Simulation summary

aqueous [HfCl(OH)5]²⁻, octahedral, singlet; B3LYP-D4/C-PCM with no outer waters; Hf–Cl bond distance: 2.704 Å; shortest Hf–O(hydroxide) distance: 2.062 Å; maximum Hf–OH bond distance: 2.107 Å